Calculated properties

We ran MACE-MPA-0 (machine-learned potential) on FeMn2Ni in P4/mmm and found that its VRH shear modulus G is 65.60 GPa, its aggregate Young's modulus Y (VRH) is 169.7 GPa, its stiffness matrix element C11 is 161.6 GPa, its stiffness matrix element C12 is 130.8 GPa, its stiffness matrix element C13 is 113.8 GPa and its stiffness matrix element C33 is 191.2 GPa. We ran PBE on a (010)-oriented film of O2Zr (≈8 Å thick, Zr → Ti substitution at the outermost Zr sites) and found that its VBM depth below vacuum is 5.06 eV. When a (001)-oriented film of AgBaO2 (~9 Å thick, indexed on the ordered crystal's axes, outermost Ba replaced by Mg) is calculated with PBE, the CBM depth below vacuum is 4.52 eV. When the (11-20) surface of InGaAsSb in P3m1 (4.3 Å film) is calculated with PBEsol, the γ_surf is 0.33 J/m^2. When Li2Si in R-3m is calculated with r2SCAN, the electronic density of states near the Fermi level (within about 0.4 eV) is 0.177 states/eV per atom. We ran HSE06@PBE on the ordered Ge0.5Si0.5O2(1 0 0) surface in Pmn21 (7.0 Å slab) and found that its VBM depth below vacuum is 8.34 eV. We ran rVV10 on WNbSeSTe2 in P3m1 and found that its cell parameter a is 3.504 angstrom, its c-axis length is 13.52 angstrom, its calculated density is 7.427 g/cc, its average nearest-neighbor distance is 2.633 angstrom, its mean separation ⟨d⟩ between sulfur and its 3 closest neighbors is 2.488 angstrom and its mean separation ⟨d⟩ between selenium and its 3 closest neighbors is 2.612 angstrom. We ran PET-OMat-S (machine-learned potential) on Ca3AsBr3 in Pm-3m and found that its VRH shear modulus G is 23.45 GPa, its aggregate Young's modulus Y (VRH) is 57.37 GPa, its stiffness matrix element C11 is 80.08 GPa, its stiffness matrix element C12 is 11.79 GPa, its stiffness matrix element C44 is 18.16 GPa and its Poisson's ratio (Hill) is 0.223. When a neutral Sn vacancy in CdSnPAs in R3m (28-atom cell, from the pure elements) is calculated with PBEsol, the E_form is 1.33 eV. When the CuPt-ordered GaAs0.5Sb0.5(11-20) surface in R3m (4.2 Å slab) is calculated with PBE+D3(BJ), the VBM depth below vacuum is 5.03 eV. We ran RPBE+D3 on B1 ClLi and found that its low-frequency dielectric constant is 21.4. When it is measured, the static permittivity is 11.95. When the AsPtSr(11-20) surface in P63/mmc (4.2 Å slab) is calculated with PET-OMAD-S (machine-learned potential), the γ_surf is 0.83 J/m^2.